Calculated properties

With GGA-PBEsol, we obtain for randomly placed Ti atoms on Ni sites in NiSi in Pnma (3.1 per 100 lattice sites, or 6% of the Ni sites) a shortest Ti–Ti distance of 2.62 Å, a shortest Ti–Ni distance of 2.53 Å, a shortest Ti–Si distance of 2.40 Å, a shortest Ni–Ni distance of 2.52 Å, a shortest Ni–Si distance of 2.21 Å and a shortest Si–Si distance of 2.35 Å.